When InAlP2 (P-4m2) with C on 6.25% of the In sites (6.8×10²⁰ cm⁻³) (ordered alloy, periodic array of neutral dopants, at the undoped r2SCAN lattice, site symmetry m, no spin-orbit coupling) is calculated with LAK on r2SCAN geometries (remark: not checked against measurements; another form is close in energy, and other methods may prefer it), the energy of the conduction valley at 0.21 along Γ→Z above the CBM, undoped host is 0.137 eV and the energy of the R conduction valley above the CBM, undoped host is 0.323 eV.